DFT results

1. Au4 O4 Si1 (P4_2/n, tetragonal): r2SCAN0 calculated electronic band gap 2.72 eV
2. Ag1 Br6 Fr2 Lu1 (I4/mmm, tetragonal), substitutional sulfur on the bromine site, site fraction 1/18: r²SCAN lattice parameter a 7.961 Å, length of lattice vector c 11.07 Å, average nearest-neighbor distance at the 2-coordinate dopant site 2.538 Å, relative change in mean atomic volume -0.569 %
3. Au8Al (C2/m): r²SCAN average DOS within approximately ±0.4 eV of the Fermi level 0.294 states/eV per atom
4. YScAlN3 (Cm): HSE06 bulk elastic modulus 168 GPa
5. As1 S2 Sb2 (C2/m, monoclinic), substitutional palladium on the sulfur site (3-fold site), site fraction 1/12: r2SCAN+rVV10 lattice parameter a 10.92 Å, lattice constant b 3.937 Å, length of lattice vector c 12.40 Å, average nearest-neighbor distance at the 3-coordinate dopant site 2.670 Å, relative change in mean atomic volume -1.568 %
6. TiTaAl (P63/mmc): PBEsol mean atomic volume 16.3 Å³/atom
7. Cs1 F1 H1 (C2/m, monoclinic), substitutional potassium on the cesium site, site fraction 1/8: HSE06 substitutional energy -0.01 eV
8. Nb1 O4 V1 (0 0 1) surface (I4_1/a, tetragonal), 10.1-Å-thick slab: WC (remark: doubtful: it includes the strain energy of another functional's geometry) surface energy γ 0.43 J/m2
9. Co1 Ge2 Ni2 Pt1 (P4mm, tetragonal): PBEsol average DOS within approximately ±0.4 eV of the Fermi level 0.815 states/eV per atom
10. As1 Co1 Hf1 Zr1 (1 0 0) surface (P2_1/m, monoclinic), 9.9-Å-thick slab: PET-OMat-S (machine-learned potential) surface energy γ 1.32 J/m2
11. Au18 Pd13 Pt2 (C2, monoclinic), dopants far apart: GAM (remark: doubtful: it includes the strain energy of another functional's geometry) binding energy Eb of the defect pair (negative for attraction) 0.026 eV
12. Cu1 F4 Pb1 (C2/m, monoclinic): PBEsol maximum spin magnetic moment on a single atom 0.684 Bohr magnetons
13. Al2 Co1 Rh1 (Fm-3m, cubic), neutral rhodium-on-aluminum antisite defect, 32-atom supercell: r²SCAN average DOS within approximately ±0.4 eV of the Fermi level 0.446 states/eV per atom
14. As1 Pt1 Sb1 (0 0 1) surface (P2_1/c, monoclinic), 6.3-Å-thick slab: HISS average DOS within approximately ±0.2 eV of the Fermi level 0.271 states/eV per atom
15. Ga1 In2 Se1 Te2 (I4mm, tetragonal), neutral tellurium-on-gallium antisite defect, 30-atom supercell, elemental reference states: r²SCAN formation enthalpy 0.77 eV
16. Ag2 Ge1 Hg1 S3 Se1 (0 1 0) surface (Cm, monoclinic), 11.9-Å-thick slab: HSE06 calculated electronic band gap 1.81 eV
17. Bi1 Cu3 S4 (I-42m, tetragonal), neutral hydrogen interstitial defect, 32-atom supercell, elemental reference states: vdW-DF3-opt1 (remark: doubtful: it includes the strain energy of another functional's geometry) formation enthalpy 0.13 eV
18. Au1 La1 Si1 (P6_3/mmc, hexagonal): r²SCAN lattice parameter a 4.365 Å, length of lattice vector c 8.515 Å
19. Cu2 Fe1 Pt1 (P4mm, tetragonal): r²SCAN average DOS within approximately ±0.2 eV of the Fermi level 0.475 states/eV per atom, average vF 5.515 10⁵ m/s, near-EF spin polarization -39.75 %, maximum spin magnetic moment on a single atom 3.068 Bohr magnetons
20. Au1 Cu2 In4 (C2/m, monoclinic): HISS average DOS within approximately ±0.2 eV of the Fermi level 0.310 states/eV per atom
21. As1 Sn4 Te7 (P-3m1, trigonal), substitutional sulfur on the tellurium site (site 4 of 4), site fraction 1/21: r2SCAN+rVV10 substitutional energy 0.11 eV
22. Cl2 Cs1 F1 Hg1 (0 1 0) surface (P2_1/m, monoclinic), 11.2-Å-thick slab: optB88-vdW (remark: doubtful: it includes the strain energy of another functional's geometry) surface energy γ 0.28 J/m2
23. Au1 Pt1 Ti1 (I4mm, tetragonal): vdW-DF-cx average DOS within approximately ±0.4 eV of the Fermi level 0.475 states/eV per atom
24. Mg1 Ni1 Sc2 (1 1 0) surface (P4/mmm, tetragonal), 9.0-Å-thick slab: PET-OMat-S (machine-learned potential) surface energy γ 1.03 J/m2